Bi2CoMnO6 (space group R3) | r2SCAN+U | splitting between the lowest and next conduction bands at the conduction band minimum 1.51 eV | minimum VB1–VB2 splitting over states near the VBM 0.07 eV | lowest hole effective mass in any crystal direction 2.61 m0 | maximum eigenvalue of the hole effective-mass tensor 5.03 m0 | energy separation between the VBM and the opposite-spin valence band edge 0.02 eV | splitting between the top two valence bands at the VBM 0.34 eV
HoAlB4 (space group Cmmm, orthorhombic) | r2SCAN | E_f -0.56 eV per atom
LiGaTi2O6 (space group Cm, monoclinic) | r2SCAN | volume 10.1 Å³/atom
BaZr2CoNiBiSb2 (space group P3m1, trigonal) | r2SCAN | E_f -0.81 eV per atom
BaPdP2O7 (space group Pnma, orthorhombic) | G0W0 with the Bethe-Salpeter equation (from r2SCAN) | calculated optical energy gap from BSE on top of G0W0 1.82 eV | G0W0-BSE energy of the first direct exciton 1.84 eV | calculated exciton binding energy included in the optical gap 2.26 eV
CsLaTe2 (space group R-3m, rhombohedral), temperature: 600, bands: hse06, doping: 21 | Boltzmann transport at a constant relaxation time (r2SCAN's bands fitted to HSE06's, with spin-orbit coupling) | thermoelectric power for 10²¹ electrons/cm³ at 600 K assuming a constant relaxation time -74 uV/K | m*_cond (n-type, n = 10²¹ cm⁻³, T = 600 K) 0.63 m0 | n-type Fermi surface complexity factor Nv*K* (10²¹ cm⁻³, 600 K) 2.8 | peak thermoelectric power factor (PF) for electrons at 600 K with a constant relaxation time of 10 fs 31.6 μW/(cm K²) | doping-optimised n-type power factor along the most favourable axis at 600 K for a 10 fs scattering time 37.9 μW/(cm K²) | ratio of the maximum n-type power factor along the best axis to the worst-axis power factor at the same carrier concentration and 600 K 2.1
Ag2AlBO4 (space group I-4, tetragonal) | r2SCAN | largest principal value of the r2SCAN BTE lattice thermal conductivity tensor at 300 K 3.12 W/(m K)
CdGa2O4 (space group R3m) | PBEsol | shear modulus G 52 GPa | Young's modulus 140 GPa
LiMgCuGa (space group P63mc, hexagonal) | r2SCAN | E_f -0.20 eV per atom
TiMo3N4 (space group Fmm2, orthorhombic) | Meep, on r2SCAN (remark: a lower bound) | wire-grid PER at 365 nm 67.6 dB
Cs3InBi2 (space group Ibam, orthorhombic) | PBEsol, with HSE06's band energies | hole momentum relaxation time 7 fs | magnitude of the Seebeck coefficient at a hole concentration of 10¹⁸ cm⁻³ in that model 600 uV/K | hole density-of-states effective mass (HSE06 bands) 2.90 m0 | p-type weighted mobility μp(md*/m0)^(3/2) 49 cm²/(V s)
orthorhombic ZnGeN2, (110)-oriented surface | r2SCAN+rVV10 | ionisation energy 5.11 eV
Ag2CuTaTe4 (space group P-42m), temperature: 300 | derived from AMSET without the carriers' screening of phonons (r2SCAN's bands fitted to HSE06's, with spin-orbit coupling), and from the phonons' Boltzmann equation (r2SCAN) | figure of merit zT at 600 K and optimal electron doping, with κl scaled from its 300 K value 0.63
Rb12Ba6O (space group R-3, rhombohedral) | r2SCAN (remark: the magnetic order is undecided) | site magnetic moment (max.) 0.12 Bohr magnetons | μ0M 0.04 T | magnitude of the spin polarisation P at the Fermi energy 9 %
Cu3Co2RhO6 (space group C2/m), gap: HSE06, wavelength: 235, period: 100, width: 30, height: 150 | Meep, on r2SCAN+U with the gap of HSE06 | wire-grid PER at 235 nm 44.4 dB | wire-grid polarizer transmittance at 235 nm 30 %
KMgP7 (space group P212121, orthorhombic) | r2SCAN | volume 26.2 Å³/atom